Task: estimate the perturbation theory (r2SCAN) result for Sr3PtAs2 (R-3c) (temperature: 600, bands: hse06, carriers: electrons, doping: 19).
Answer: clamped-ion permittivity ε_∞ used for AMSET transport calculations 8.1

Q: What does perturbation theory (r2SCAN) give for HgZnSn2P4 (I-42m) (temperature: 600, bands: hse06, carriers: holes, doping: 19)?
A: The clamped-ion permittivity ε_∞ used for AMSET transport calculations is 12.6.

Task: estimate the perturbation theory (r2SCAN) result for ordered Mg0.5Cd0.5Se2 (P2_1/c) (temperature: 600, bands: hse06, carriers: holes, doping: 19).
Answer: clamped-ion permittivity ε_∞ used for AMSET transport calculations 7.6

Task: estimate the perturbation theory (r2SCAN) result for ordered Cd0.5Zn0.5Sb (P2_1/c) (temperature: 600, bands: hse06, carriers: electrons, doping: 19).
Answer: clamped-ion permittivity ε_∞ used for AMSET transport calculations 21.7

Q: What does perturbation theory (r2SCAN) give for MgSb2 (I4_122) (temperature: 300, bands: hse06, carriers: electrons, doping: 19)?
A: The clamped-ion permittivity ε_∞ used for AMSET transport calculations is 13.8.

Q: What does perturbation theory (r2SCAN) give for BiZn2Sb3 (P2_1/c)?
A: The clamped-ion permittivity ε_∞ used for AMSET transport calculations is 15.9.

Task: estimate the perturbation theory (r2SCAN) result for NbP2S8 (P-4n2).
Answer: clamped-ion permittivity ε_∞ used for AMSET transport calculations 4.9

Task: estimate the perturbation theory (r2SCAN) result for Ba2SiSb2As2 (Fdd2) (temperature: 300, bands: hse06, carriers: electrons, doping: 19).
Answer: clamped-ion permittivity ε_∞ used for AMSET transport calculations 11.9

Q: What does perturbation theory (r2SCAN) give for schafarzikite-type ZnSb2O4 (temperature: 900, bands: hse06, carriers: electrons, doping: 19)?
A: The clamped-ion permittivity ε_∞ used for AMSET transport calculations is 4.5.

Task: estimate the perturbation theory (r2SCAN) result for CaAl2Si2-type Mg2BaAs2 (temperature: 300, bands: hse06, carriers: holes, doping: 19).
Answer: clamped-ion permittivity ε_∞ used for AMSET transport calculations 7.8

Q: What does perturbation theory (r2SCAN) give for HfCuTlS3 (Pnma)?
A: The clamped-ion permittivity ε_∞ used for AMSET transport calculations is 8.9.

Task: estimate the perturbation theory (r2SCAN) result for BiSbTe3 (C2/m) (temperature: 600, bands: hse06, carriers: electrons, doping: 19).
Answer: clamped-ion permittivity ε_∞ used for AMSET transport calculations 22.7